LaBiO3 (#161) by MS-B86bl (remark: doubtful: it includes the strain energy of another functional's geometry) → formation energy per atom -2.18 eV per atom
La2Se2HF (#187), Cd on the La site (CdLa) (next to 3 H), sublattice concentration 1/8 by HSE06 → calculated largest spacing between adjacent energy levels near the Fermi level 2.337 eV, calculated highest occupied to lowest unoccupied eigenvalue gap 0.000 eV
W2V11 (#166), neutral vacancy on the vanadium sublattice (v_V) (6-fold site), calculated in a cell of 52 atoms by r2SCAN → mean outward relaxation of the nearest neighbours around the defect -0.227 angstrom, greatest distance moved by any host atom 0.262 angstrom
Hg7Se2Te5 (Cm), Sb substituting for Se (site 1 of 2), 1 in 6 by WC → calculated highest occupied to lowest unoccupied eigenvalue gap 0.000 eV
W4Ti (#87), (110) surface plane, 5.0 Å thin film by PBEsol → work function φ 4.22 eV
CdIn2O4 (I41/amd), Sn substituting for Cd, 1 in 4 by r2SCAN → substitutional energy 0.77 eV
MgV2O6 (C2/m), Se substituting for O (5-fold site), 1 in 36 by PBEsol → substitutional energy 3.96 eV
MgCaSr10Ba12 (#12) by PBEsol (remark: doubtful: it relaxed to a cell whose proportions differ from the given one's by over 8%) → density of states N(E) averaged over approximately E_F ± 0.4 eV 1.467 states/eV per atom, energy relative to the composition-weighted average of Ba6Sr5Ca and Ba6Sr5Mg in their Immm forms 2.777 meV per atom
PdTe (#166), neutral H in an interstitial position (H_i), 28-site supercell, μ_Te at the Te-rich limit by HSE06 (remark: doubtful: it includes the strain energy of another functional's geometry) → E_f 1.12 eV
RhPd3Y2Ge4 (#21), Pt on the Pd site (PtPd) (4-fold site), sublattice concentration 1/9 by r²SCAN+SOC → density of states N(E) averaged over approximately E_F ± 0.4 eV 0.459 states/eV per atom
Ga3ZnHf3 (#12), (001) surface plane, 12.3 Å thin film by WC → density of states N(E) averaged over approximately E_F ± 0.2 eV 0.601 states/eV per atom
CaRbCl3 (#161), neutral vacancy on the Rb sublattice (VRb), vs. pure elements, 30 atoms/cell by HSE06 (remark: doubtful: it includes the strain energy of another functional's geometry) → E_f 6.23 eV